First-principles data

Q: What does r2SCAN meta-GGA give for FeMnTi₂ [P4/mmm] (remark: doubtful)?
A: The magnetization M is 0.23 μ_B/atom.

Q: What does DFT-LDA give for MoHf₅Si₄ [P4/m]?
A: The DOS near EF (about ±0.4 eV) is 0.473 states/eV per atom.

Q: What does HSE06 hybrid DFT give for a (110) surface slab of CoIr₂ (~9 Å slab cut parallel to the {100} planes of the cubic parent structure) (remark: doubtful)?
A: The work function is 4.98 eV.

Q: What does SevenNet-l3i5+D3(BJ) (machine-learned potential) give for Cd3Hg2STe4 [P1]?
A: The mean atomic volume is 32.7 A^3/atom.